First-principles data

When Pb2Sb2Te3S2 (space group No. 8) is calculated with MACE-MPA-0 (machine-learned potential), the frequency of the lowest Γ-point optical mode (negative values denote imaginary frequencies) is -117.1 cm^-1.

We ran LDA on Mn2AlZn (space group No. 123) and found that its mean atomic volume is 12.2 Å³/atom.

When RhNi7 (space group No. 225) (-2.4% biaxial strain in the (001) plane) is calculated with LDA, the magnetization M is 0.53 Bohr magnetons per atom.

We ran GW (G0W0 from PBE) on BiSbS4 (space group No. 1) and found that its theoretical band gap is 1.44 eV.